Computed values

| formula | symmetry | system | theory | remark | result |
|---|---|---|---|---|---|
| the reaction HCl* → Cl* + H* on Si-terminated MnP-type RhSi(011) (axes b < a < c) precovered with 8.8 Cl per nm² | - | 1.58 nm² cell | rev-vdW-DF2 | this method missed its lab check on clean surfaces' barriers; the saddle has no imaginary mode on a rigid slab; any barrier to entering the layer is left out | apparent activation barrier, referenced to the gas-phase reactant 0.23 eV |
| gas-phase NiCl2 + SiCl3 abstraction product complex before separation into NiCl and SiCl4 | - | in the doublet electronic state | ωB97X-D3(BJ) | - | S_rel (298 K, 1 bar, separated reactants as zero) -151.0 J/(mol K); length of the extra nickel-chlorine bond connecting the two reaction partners 2.40 angstrom; MBO of the extra Ni–Cl bond between the two reactants 0.32; length of the extra nickel-silicon bond connecting the two reaction partners 2.51 angstrom; MBO of the extra Ni–Si bond between the two reactants 0.27; Hirshfeld charge of the first reactant fragment -0.29 e |
| initial intermediate of water attack, assisted by NH3, on the Ge-Si bond in GeH(SiH3)(OH)-SiH3, a cluster model for SiGe, in aqueous solution | - | 3 further explicit waters, etchant at 1 mol/L, associative path; at this point: adduct | ωB97M-V/SMD//B3LYP-D4 | - | Wiberg bond index (WBI) for the Ge-Si bond to the departing group 0.97; IAO net charge q(Ge) of the central atom 0.48 e; IAO-derived partial atomic charge on the Si being displaced 0.40 e |
| m-HfO2 | - | tin on the hafnium site adjacent to tungsten on the hafnium site (SnHf–WHf), charge -2, spin 1, about C1 symmetry, nucleus: O with 1 W at 1.99 Å, 1 Hf at 2.04 Å and 1 Sn at 2.28 Å, 1.99 Å from the atom with the most spin | HSE06 | - | ¹⁷O hyperfine coupling (Axx + Ayy + Azz)/3 0.07 MHz; ¹⁷O dipolar hyperfine coupling T (A∥ = a_iso + 2T) -2.67 MHz; spin density integrated over the atom's Voronoi cell 0.064 electrons; integrated p spin density inside the atomic PAW sphere 0.017 electrons |
| Zn and Si co-doped wurtzite Al0.67Sc0.33N (8.33% and 8.33% of cation sites, respectively) | - | σ = 0, Al24Sc16Si4Zn4N48 SQS (one configuration), homogeneous P reversal, wurtzite → h-BN-like → inverted wurtzite | LDA | the same calculation in r2SCAN+rVV10 missed its lab check; real films switch at far lower fields | homogeneous-switching coercive field from the path's steepest slope, forward 10.0 MV/cm; backward-switching intrinsic Ec, from the steepest gradient of the energy–polarization path 9.7 MV/cm |
| bare MgO(100) | - | band of the rock of CH3 bonded to Mg and Si (mixed with the rock of CH3 bonded to Si; the lower in wavenumber of 2 such; 2 modes per cell) at the reacting site after the step SiMe3(NMe2) → SiMe3* + NMe2*, 1.4 nm² cell | r²SCAN+rVV10 | not checked against measurements; the product may have lower forms | IR band intensity per simulation cell (electric field along the surface normal) 0.4 km/mol |
| titanium aluminum nitride (TiAlN2) | I4_1/amd | indium diffusion by exchange with a vacancy, ordered alloy, substitutional on the N site, paired with a N vacancy | PBEsol on r²SCAN geometries | not checked against measurements; an upper bound; activation energies built on it missed their lab check | migration barrier Em (∥ [010]) 3.36 eV; Em (3D), upper bound 3.36 eV; highest saddle-point energy for solute jumps, relative to the most stable solute–vacancy pair 1.53 eV |
| aqueous-phase Si–Cl bond scission in SiCl2(OH)-Cl by water (aided by HF) | - | 3 added explicit waters, c(etchant) = 1 mol/L, along the associative path | ωB97M-V/SMD//B3LYP-D4 | this method missed its lab check; another of the molecules may react from a side branch more easily | activation free energy at 25 °C (largest rise from the reactants or any earlier minimum) 47.6 kJ mol⁻¹; log10 of the Eyring rate constant per bond (s⁻¹) at 25 °C and 1 M etchant 4.4 |
| α-quartz SiO2(0001) with 9.7 geminal silanols per nm² | - | etch step (*O)2Si(OH)2 + HF(g) + HF(g) → (*O)2SiF(OH) + HF(g) + H2O(g) (HF replacing OH, with a second HF as the proton's relay), 1.44 nm² cell | transition-state theory on HSE06-D3(BJ)//r²SCAN+rVV10 | r2SCAN+rVV10 missed its lab check on barriers; the products lie above the transition state | base-10 logarithm of the forward rate constant in s⁻¹ at 25 °C, with the adsorbed state as the initial state -4.2; base-10 logarithm of the forward rate constant in s⁻¹ at 250 °C, with the adsorbed state as the initial state 2.7; base-10 logarithm of the forward rate constant in s⁻¹ at 600 °C, with the adsorbed state as the initial state 6.3 |
| Mo (bcc) sigma-5 (210)[001] symmetric tilt boundary containing Na | - | area per solute atom of 0.89 nm² | RPBE | only its sign in r2SCAN was checked against measurements | change in ideal work of separation per segregant atom, Rice-Wang thermodynamic model, segregant at its most favourable site on either fracture surface (negative if embrittling) -3.27 eV |
| Ir | Fm-3m | random substitution of iridium by arsenic, concentration of 2.9 per 100 host sites, no thermal vibrations, isotropic average | LDA + Kubo-Greenwood on PBEsol geometries | spin-orbit coupling, which is left out, would probably raise it | residual electrical resistivity 14.4 micro-ohm cm; residual electrical resistivity normalized by defect concentration 5.0 μΩ cm per % of sites |
| rhombohedral LaAlO3 | R-3c | cobalt on the aluminum site (CoAl), global-minimum configuration found for each charge state | r²SCAN | not checked against measurements | acceptor level (0/-1) above Ev 2.50 eV |
| Ni(N,N,N',N'-tetramethylethylenediamine)Cl2* + AlI2* → Ni(N,N,N',N'-tetramethylethylenediamine)Cl* + AlClI2* on Al-terminated NiAl(100) | - | tmeda: tetramethylethylenediamine | optB88-vdW//rev-vdW-DF2 | the same calculation in rev-vdW-DF2 missed its lab check; an adsorbate has partly split; the barrier may be far too high, as the path may not begin at the reactant's lowest pose; only an estimate, as no saddle converged; further bonds break past the saddle | activation energy relative to the separately adsorbed reactants 1.14 eV |
| beta-Ga2O3 | C2/m | interstitial Fe, charge +3, 5 unpaired electrons, no free-carrier scattering, 1e20 defects/cm³ | PBEsol (partly with r²SCAN force constants) + T-matrix and Boltzmann transport | the same calculation in r2SCAN missed its lab check on dopants that give free carriers; the defect's scattering is probably a little low; leaves out scattering by the defect's spin or reorientation; rough, as a distortion around the defect is nearly unstable | mean defect-induced phonon scattering rate at 1.5 THz 34 ns⁻¹; mean defect-induced phonon scattering rate at 2 THz 210 ns⁻¹; mean defect-induced phonon scattering rate at 3 THz 200 ns⁻¹; mean defect-induced phonon scattering rate at 4 THz 160 ns⁻¹; mean defect-induced phonon scattering rate at 6 THz 200 ns⁻¹ |
| Hf(CH3)(ads) on HfN(100) with Hf/N termination | - | - | rev-vdW-DF2 | - | adsorbate net charge from Bader charge analysis 0.01 e; work function change upon adsorption at one adsorbate per 1.03 nm² 0.07 eV; top harmonic vibrational frequency of the adsorbed species 2932 1/cm |
| hydroxylated wurtzite ZnO(0001) (5.6 bridging OH/nm²) | - | O atom (in C4H9O; bonded to C, and to 2 Zn of the surface) of the adsorbed product of the step OH* + tBuOH → OtBu* + H2O, coverage = 0.92/nm2 | r²SCAN ΔSCF on r²SCAN+rVV10 geometries | the slab has an unscreened polarization field; the slab's own field lowers the top's lines by roughly 0.2 eV against the substrate's; the product may have lower forms | BE(O 1s) relative to E_vac of the surface prior to adsorption (single-line experimental calibration) 533.98 eV; O 1s binding energy shift relative to the substrate peak 0.70 eV; initial-state term of ΔEB(O 1s) relative to the substrate line 0.21 eV |
| reactant complex of the gas-phase abstraction W((CH3)3CN)2(N(CH3)2)2 + CH3 → W((CH3)3CN)2(CH3NCH2)(N(CH3)2) + CH4 | - | in the doublet electronic state | PBE0-D3(BJ)//ωB97X-D3(BJ) | not checked against measurements | enthalpy change from the free reactants at 298 K -10.0 kJ mol⁻¹ |
| reaction SiH3Cl* → SiH2Cl* + H* on Si-terminated CoSi2(111) precovered with 3.4 acac per nm² | - | 1.49 nm² cell, acac: acetylacetonate | r²SCAN+rVV10//rev-vdW-DF2 | the same calculation in rev-vdW-DF2 missed its lab check on clean surfaces' barriers; the layer has a lower arrangement that the search missed; a lower path, on which other bonds change too, may exist; a lower path may have been missed; DFT didn't follow the whole path | activation energy from the adsorbed reactant 1.07 eV; apparent activation barrier, referenced to the gas-phase reactant 0.82 eV |
| amorphous Ga-Zn-O with Ga:Zn = 2:1 | - | O atom (bonded to 2 Ga and 1 Zn; to 2 Ga without the defect; 2.66 Å from the defect) at interstitial H (charge -1; as H on metal; nearest metals Zn at 1.6 Å, Ga at 1.8 Å, Ga at 2.9 Å, Zn at 3.1 Å and Zn at 3.2 Å) | LAK on r²SCAN geometries | such values missed their lab check; a learned potential made the glass; usually not the lowest form at this charge | C_Q(¹⁷O) -4.64 MHz |
| gaseous SnF2Br | - | name: bromodifluorotin | binary-encounter-Bethe (BEB) theory on G0W0 levels//ωB97X-D3(BJ) | not checked against measurements | Maxwellian-averaged ionization rate coefficient at an electron temperature of 2 eV 1.6e-16 m³/s; Maxwellian-averaged ionization rate coefficient at an electron temperature of 3 eV 1.6e-15 m³/s; Maxwellian-averaged ionization rate coefficient at an electron temperature of 5 eV 1.1e-14 m³/s; Maxwellian-averaged ionization rate coefficient at an electron temperature of 10 eV 6.3e-14 m³/s |
| Pd_6 cluster on monolayer MoTe2 | - | putative global minimum, unreacted with the surface | r²SCAN+rVV10 | this method missed its lab check; this method wrongly makes the bulk metal magnetic | formation energy per atom with respect to bulk metal 1.34 eV |
| gaseous ZnH | - | name: zinc monohydride | binary-encounter-Bethe (BEB) theory on G0W0 levels//ωB97X-D3(BJ) | not checked against measurements | incident electron energy at maximum ionization cross section 68 eV |
| Fe-substituted 2H-MoS2 (P63/mmc, 4.17% of Mo replaced, N_Fe = 7.7×10²⁰ cm⁻³) | - | bulk, neutral dopants in a periodic supercell, pristine r2SCAN+rVV10 lattice constants, C2v site symmetry, SOC neglected | r²SCAN on r²SCAN+rVV10 geometries | not checked against measurements; another form is close in energy, and other methods may prefer it | theoretical band center of the majority-spin Fe d states within the gap relative to E_VBM 0.70 eV; theoretical majority-spin in-gap Fe d level, bottom relative to E_VBM 0.54 eV; theoretical top of the majority-spin Fe d level in the gap above the valence band edge 0.84 eV; fractional occupation of the majority-spin Fe d level within the gap 0.0 %; fraction on Fe of the majority-spin Fe d level in the gap 45 % |
| bixbyite-structured Y2O3 (111) surface without adsorbates | - | etch step CH3F(g) → CH3 (on 1 O) + F (on 3 Y) (CH3F breaking its C-F bond), simulation cell of 1.94 nm² | r²SCAN+rVV10 | not checked against measurements | pre-reaction adsorption energy (negative = favorable) -0.79 eV; reaction energy from separated reactants to product -3.01 eV |
| 4H-SiC | - | aluminum on the silicon site adjacent to oxygen on the carbon site (AlSi–OC), global-minimum configuration found for each charge state | DD-r²SCAN | not checked against measurements | lowest principal value of the force dipole tensor at defect charge q = -1, Fermi level at the top of the valence band (positive when it dilates the crystal) -0.7 eV; second-largest principal value of the elastic dipole tensor Pij at q = -1 with the Fermi level at the valence band edge (positive sign for expansion) 5.4 eV; highest principal component of the elastic dipole tensor, P_max (charge state -1, Fermi level at the valence band maximum, positive for expansion of the host) 20.5 eV |
| Cu | Fm-3m | solute Bi on the (111) surface, unreconstructed, with the B step (close-packed, with a triangular microfacet), on the vicinal (332) surface with terraces 11.7 Å wide, one Bi per 7.6 Å of step, with Bi in place of a top-layer Cu atom in the terrace's middle | PBEsol | converged only to about 0.04 eV | work function change relative to the clean surface -0.16 eV |
| Al(N(CH3)2)2(iPr-amd) adsorbed on Al/Cu-terminated θ-CuAl2(101) | - | iPr-amd: N,N'-diisopropylacetamidinate | optB88-vdW//rev-vdW-DF2 | the same calculation in rev-vdW-DF2 missed its lab check on binding energies | Gibbs free energy change on adsorption (harmonic) at 200 °C and 10 Pa -0.27 eV; Gibbs free energy change on adsorption (harmonic) at 300 °C and 10 Pa 0.10 eV; Gibbs free energy change on adsorption (harmonic) at 400 °C and 10 Pa 0.46 eV |
| interstitial O near the interface of SiO2 on 4H-SiC(11-20) | - | 1.7 Å into the 4H-SiC from interface 2, bonded to 3 Si at charge +2, bonded to 1 C + 1 Si at charge -2, Fermi level at the VBM of 4H-SiC, against O2 molecules | HISS | one site in one model; includes a wider rearrangement of the stack; the defect moves or rebonds away from this site; not checked against measurements | E_form(q = +1) -2.23 eV |
| cubic BAs | F-43m | La migration by the vacancy mechanism, path: the lowest for long-range travel, on B's site, paired with a vacancy of B, charge -3 | HSE06 | not checked against measurements | lowest principal value of the migration dipole tensor, P_saddle − ⟨P_ground⟩ with the ground state averaged over its orientations (positive when it dilates the lattice) -5.4 eV; intermediate principal component of the activation elastic dipole, saddle point minus orientation-averaged ground state (positive if it expands the crystal) -2.9 eV; largest principal value of the saddle-point elastic dipole tensor relative to the orientationally averaged ground-state dipole tensor (positive for lattice expansion) 2.9 eV |
| Ag_Nb substitutional defect in amorphous Ni60Nb40 | - | mean of the per-site values | r²SCAN | not checked against measurements; a learned potential made the glass; only 2 sites gave a value | formation energy of the substitutional atom, bulk Ag and Nb references 0.95 eV |
| a single Mo adatom on Ta(110) with Ir in a quarter of its top layer | - | - | transition-state theory on PBEsol with r²SCAN+rVV10's prefactor | not checked against measurements; the added element's arrangement is assumed; the prefactor is assumed, and may be tenfold off | rate constant kex(25 °C) per path for exchange with a surface atom 1.7e-10 s⁻¹ |
| zinc-blende GaAs | - | interstitial iridium (Ir_{i}), charge +2, spin 1/2, about Cs symmetry, nucleus: As with 4 Ga at 2.45 to 2.46 Å, 6.19 Å from the atom with the most spin, mean of 2 alike | HSE06 | the isotropic part lacks core polarization; in a test radical the isotropic part was over 25% off the all-electron value | ⁷⁵As hyperfine principal component A1 (ordered by increasing magnitude) 28.2 MHz; principal HFCC A(⁷⁵As), intermediate in magnitude 29.1 MHz; ⁷⁵As A-tensor principal value A3 (ordered by increasing magnitude) 48.3 MHz |